## tetragonal AlGaAs₂(112) [zincblende (110)] covered by B1 LaBi(100)
r²SCAN+rVV10 with HSE06 band edges results
remark: this method failed a lab check: a barrier's change between two metals on one substrate
electron Schottky barrier: 0.908 eV
hole Schottky barrier: 0.842 eV

## Os(0001) on ZrO2(101) (tetragonal zirconia structure)
r²SCAN+rVV10 with HSE06 band edges results
electron Schottky barrier: 2.13 eV

## monoclinic MgMoO₄(110) covered by face-centered cubic Al(100)
r²SCAN+rVV10 with HSE06 band edges results
remark: this method failed a lab check: a barrier's change between two metals on one substrate
electron Schottky barrier: 0.489 eV
hole Schottky barrier: 4.63 eV

## Fm-3m Au(100) on P4/nmm NaMgAs(001)
r²SCAN+rVV10 with HSE06 band edges results
remark: this method failed a lab check: a barrier's change between two metals on one substrate
electron Schottky barrier: 0.528 eV
hole Schottky barrier: 1.23 eV

## trigonal PtS₂(0001) covered by B2 NdCd(111)
r²SCAN+rVV10 with HSE06 band edges results
remark: this method failed a lab check: a barrier's change between two metals on one substrate; 4f levels left out
electron Schottky barrier: 0.583 eV
hole Schottky barrier: 0.617 eV

## interface between Lu and AlGaAs₂(110)
r²SCAN with HSE06 band edges results
remark: this method failed a lab check: a barrier's change between two contacts on one III–V crystal; this method failed a lab check: a barrier's change between two nitrides or other such compounds on Si or Ge
electron Schottky barrier: 0.645 eV
hole Schottky barrier: 1.09 eV

## ReO3-type UO₃(110) covered by orthorhombic perovskite SrNbO₃(100), fit 2
r²SCAN+rVV10 with HSE06 band edges results
remark: this method failed a lab check: a barrier's change between two metals on one substrate
electron Schottky barrier: 0.424 eV
hole Schottky barrier: 1.91 eV

## amorphous ErLaO3 on GaN
r²SCAN with hybrid band edges results
remark: a learned potential made the glass; this method failed a lab check: barrier for electrons; 4f levels left out
conduction band offset (insulator relative to the semiconductor): 1.67 eV